| Compound | Symmetry | lab value | Functional | Remark | Result |
|---|---|---|---|---|---|
| Dy$_{3}$WO$_{9}$B | P6$_{3}$ | - | r²SCAN | 4f levels left out | gap slope with pressure 6.7 meV/GPa; calculated gap slope with log volume -0.91 eV; hydrostatic bulk modulus 137 GPa |
| Ca$_{7}$H$_{12}$Cl$_{2}$ | P-6 | - | r²SCAN | - | gap slope with pressure 37.4 meV/GPa; calculated gap slope with log volume -1.84 eV; calculated least direct gap slope with log volume -0.66 eV; hydrostatic bulk modulus 49.2 GPa |
| tetragonal CuPr2BaO5 | P4/mbm | - | r²SCAN | 4f levels left out; 4f moments left out | gap slope with pressure 5.5 meV/GPa; calculated gap slope with log volume -0.72 eV; calculated least direct gap slope with log volume 1.22 eV; log moment slope with log volume 0.10; hydrostatic bulk modulus 131 GPa |
| C$_{12}$H$_{32}$N$_{2}$O$_{9}$ | C2 | - | r2SCAN+rVV10 | - | gap slope with pressure 38.6 meV/GPa; calculated gap slope with log volume -0.54 eV; hydrostatic bulk modulus 14.1 GPa |
| C11H14BrKN4O2Pt | C2/m | - | r2SCAN+rVV10 | - | gap slope with pressure -26.2 meV/GPa; calculated gap slope with log volume 0.35 eV; calculated least direct gap slope with log volume 0.19 eV; hydrostatic bulk modulus 13.3 GPa |
| Zn(NH$_{3}$)CO$_{3}$ | Pna2$_{1}$ | - | r2SCAN+rVV10 | - | gap slope with pressure 64.4 meV/GPa; calculated gap slope with log volume -1.46 eV; calculated least direct gap slope with log volume -1.46 eV; hydrostatic bulk modulus 22.6 GPa |
| MgCu$_{2}$SiTeSe$_{3}$ | Cm | - | r²SCAN | - | gap slope with pressure 64.9 meV/GPa; calculated gap slope with log volume -4.01 eV; calculated least direct gap slope with log volume -4.01 eV; hydrostatic bulk modulus 61.8 GPa |
| MoLuO$_{4}$ | C2/c | - | r2SCAN+U | - | gap slope with pressure -6.7 meV/GPa; calculated gap slope with log volume 1.15 eV; calculated least direct gap slope with log volume 1.26 eV; log moment slope with log volume 0.18; hydrostatic bulk modulus 173 GPa |
| C$_{16}$H$_{18}$O$_{2}$ | Fdd2 | - | r2SCAN+rVV10 | - | gap slope with pressure -137 meV/GPa; calculated gap slope with log volume 1.48 eV; calculated least direct gap slope with log volume 1.31 eV; hydrostatic bulk modulus 10.8 GPa |
| WFe$_{2}$O$_{6}$ | Pnnm | - | r2SCAN+U | - | gap slope with pressure -9.1 meV/GPa; calculated gap slope with log volume 1.14 eV; calculated least direct gap slope with log volume 1.14 eV; log moment slope with log volume 0.11; hydrostatic bulk modulus 125 GPa |
| Hf3Pd4Sb4 | I-42m | - | r²SCAN | - | gap slope with pressure 15.7 meV/GPa; calculated gap slope with log volume -1.81 eV; calculated least direct gap slope with log volume -1.00 eV; hydrostatic bulk modulus 115 GPa |
| CuZn$_{2}$P$_{2}$O$_{8}$ | P-1 | - | r²SCAN | - | gap slope with pressure 15.8 meV/GPa; calculated gap slope with log volume -1.45 eV; calculated least direct gap slope with log volume -1.33 eV; log moment slope with log volume 0.02; hydrostatic bulk modulus 91.8 GPa |
| SnCrCuSe$_{4}$ | Imma | - | r²SCAN | - | gap slope with pressure 2.7 meV/GPa; calculated gap slope with log volume -0.20 eV; calculated least direct gap slope with log volume -0.20 eV; log moment slope with log volume 0.52; hydrostatic bulk modulus 72.0 GPa |
| GaGeAsSe | P3m1 | - | r2SCAN+rVV10 | - | gap slope with pressure -235 meV/GPa; calculated gap slope with log volume 5.77 eV; calculated least direct gap slope with log volume 3.97 eV; hydrostatic bulk modulus 24.5 GPa |
| TiMgN$_{2}$ | Pnma | - | r²SCAN | - | gap slope with pressure -4.3 meV/GPa; calculated gap slope with log volume 0.74 eV; calculated least direct gap slope with log volume 0.74 eV; hydrostatic bulk modulus 174 GPa |
| CoCO$_{3}$ | Cmcm | CoCO3 (R-3c): bulk modulus = 125 GPa | r2SCAN+U | - | gap slope with pressure -0.9 meV/GPa; calculated gap slope with log volume 0.10 eV; calculated least direct gap slope with log volume 0.01 eV; log moment slope with log volume 0.05; hydrostatic bulk modulus 116 GPa |